DFT results

[r²SCAN+rVV10] H2S adsorbed on a free monolayer of MoSe2, coverage 0.66 per nm², intact: shortest nonbonded S···Se distance between adsorbate S and surface Se = 3.59 Å, largest change in S-H bond length on adsorption = 0.003 Å